DFT results

We ran PBEsol on B$_{3}$N$_{2}$P (No. 119) ((100) in-plane biaxial strain of -1%) and found that its longitudinal speed of sound in a polycrystal is 13.74 km/s, its transverse speed of sound in a polycrystal is 8.775 km/s and its elastic Debye temperature is 1468 K.
We ran PET-OMAD-S (machine-learned potential) on BaScGeH (No. 187) and found that its bulk modulus is 46 GPa.
When fluorite-type germanium oxide is calculated with LDA (remark: doubtful), the density of states within about 0.2 eV of the Fermi level is 0.019 states/eV per atom.
When B$_{2}$SbP (No. 115) is calculated with PET-OMAD-S (machine-learned potential), the volume is 14.4 Å³/atom.